Computed values

crystal  system  functional  Wiberg index of the scissile Y–O bond to the leaving group
the first transition state in the aqueous cleavage of the Y-O bond of Y(OH)2(H2O)-OY(OH)2(H2O) (a cluster model of Y2O3) by H2O2 (keeping its O-O bond)  3 further explicit waters, etchant at 1 mol/L, a path on which the metal first binds the new group; at this point: Y-O forms  ωB97M-V/SMD//B3LYP-D4  0.49